crystal, case, theory, remark, result
amorphous oxide with a metal composition of In:Ga:Zn = 3:1:2, "24 Zn atoms, defect-free, quenched sample 1", DFT (r2SCAN), not checked against measurements; a learned potential made the glass, "initial-state ΔBE(Zn 1s), avg. of the 21 atoms bonded to 4 O vs. avg. of all Zn 0.05 eV; initial-state ΔBE(Zn 1s), avg. of the 3 atoms bonded to 5 O vs. avg. of all Zn -0.34 eV"
amorphous oxide with a metal composition of In:Ga:Zn = 3:1:1, "14 Zn atoms, defect-free, quenched sample 1", DFT (r2SCAN), not checked against measurements; a learned potential made the glass, "initial-state ΔBE(Zn 1s), avg. of the 10 atoms bonded to 4 O vs. avg. of all Zn -0.02 eV; initial-state ΔBE(Zn 1s), avg. of the 3 atoms bonded to 5 O vs. avg. of all Zn -0.06 eV"
amorphous oxide with a metal composition of In:Ga:Zn = 1:1:4, "48 Zn atoms, defect-free, quenched sample 4", DFT (r2SCAN), not checked against measurements; a learned potential made the glass, "initial-state ΔBE(Zn 1s), avg. of the 42 atoms bonded to 4 O vs. avg. of all Zn 0.00 eV; initial-state ΔBE(Zn 1s), avg. of the 6 atoms bonded to 5 O vs. avg. of all Zn 0.02 eV"
a-Ga-Zn-O (cation ratio Ga:Zn = 5:1), "12 Zn atoms, defect-free, quenched sample 1", DFT (r2SCAN), not checked against measurements; a learned potential made the glass, "initial-state ΔBE(Zn 1s), avg. of the 7 atoms bonded to 4 O vs. avg. of all Zn -0.06 eV; initial-state ΔBE(Zn 1s), avg. of the 5 atoms bonded to 5 O vs. avg. of all Zn 0.08 eV"
amorphous oxide with a metal composition of In:Ga:Zn = 2:1:2, "28 Zn atoms, defect-free, quenched sample 1", DFT (r2SCAN), not checked against measurements; a learned potential made the glass, "initial-state ΔBE(Zn 1s), avg. of the 21 atoms bonded to 4 O vs. avg. of all Zn 0.04 eV; initial-state ΔBE(Zn 1s), avg. of the 6 atoms bonded to 5 O vs. avg. of all Zn -0.17 eV"
a-In-Zn-O (cation ratio In:Zn = 1:1), "36 Zn atoms, defect-free, quenched sample 2", DFT (r2SCAN), not checked against measurements; a learned potential made the glass, "initial-state ΔBE(Zn 1s), avg. of the 30 atoms bonded to 4 O vs. avg. of all Zn 0.03 eV; initial-state ΔBE(Zn 1s), avg. of the 6 atoms bonded to 5 O vs. avg. of all Zn -0.14 eV"
amorphous InGaZnO4 (cooled at 3 K/ps), "24 Zn atoms, defect-free, quenched sample 2", DFT (r2SCAN), not checked against measurements; a learned potential made the glass, "initial-state ΔBE(Zn 1s), avg. of the 20 atoms bonded to 4 O vs. avg. of all Zn -0.01 eV; initial-state ΔBE(Zn 1s), avg. of the 4 atoms bonded to 5 O vs. avg. of all Zn 0.03 eV"
amorphous In-Ga-Zn oxide (In:Ga:Zn = 1:1:2), "36 Zn atoms, defect-free, quenched sample 5", DFT (r2SCAN), not checked against measurements; a learned potential made the glass, "initial-state ΔBE(Zn 1s), avg. of the 31 atoms bonded to 4 O vs. avg. of all Zn -0.01 eV; initial-state ΔBE(Zn 1s), avg. of the 4 atoms bonded to 5 O vs. avg. of all Zn -0.04 eV"